First-principles data

formula	system	theory	remark	harmonic wavenumber [cm-1]
α-cristobalite SiO<sub>2</sub>(101) with a single-silanol density of 4.9 nm⁻²	band of the O-H stretch of hydrogen-bonded OH bonded to Ru and Si (one mode per cell) at the reacting site after the step O-Ru(C5H5)(CO)2* + H2O → O-Ru(OH)(CO)2* + CpH (earlier: RuCpEt(CO)2 binds at O-H and loses Et as C2H6), 1.6 nm² surface cell	DFT-PBEsol	such values missed their lab check in r2SCAN+rVV10; the product may have lower forms	3343